Simulation summary

compound	symmetry	theory	result
As2 Ga1 In4 Sb3	#160	PET-OMAD-S (machine-learned potential)	VRH shear modulus G 21.59 GPa; aggregate Young's modulus Y (VRH) 55.93 GPa; C11 78.24 GPa; C12 30.26 GPa; C13 26.66 GPa; C33 85.91 GPa
Ag1 Cu2 Ni1	#8	SevenNet-0 (machine-learned potential)	VRH shear modulus G 31.00 GPa; aggregate Young's modulus Y (VRH) 86.35 GPa; Poisson's ratio (Hill) 0.393; longitudinal sound velocity vl (polycrystalline) 4.345 km/s; polycrystalline shear wave velocity 1.827 km/s; Debye temperature (elastic) 260.8 K
Bi1 Ca4 Nb1 S8	#12	PET-MAD-S 1.6 (machine-learned potential)	VRH shear modulus G 20.81 GPa; aggregate Young's modulus Y (VRH) 54.25 GPa
Ni3 Ru3 Ti1 W1	#25	PET-OMat-S (machine-learned potential)	VRH shear modulus G 116.1 GPa; aggregate Young's modulus Y (VRH) 299.8 GPa; Poisson's ratio (Hill) 0.291; longitudinal sound velocity vl (polycrystalline) 5.912 km/s; polycrystalline shear wave velocity 3.211 km/s; Debye temperature (elastic) 452.4 K